With PBEsol on HSE06 geometries, we obtain for a nearest-neighbor P_Si–H_i pair in 4H-SiC (4H, charge state +1, S = 1/2, hexagonal Si site, approximately C_3v symmetry) (remark: this charge is never the stable one) a total carbon spin population of 0.38 electrons, a total hydrogen spin population of 0.04 electrons, a total phosphorus spin population of 0.35 electrons and a total silicon spin population of 0.24 electrons.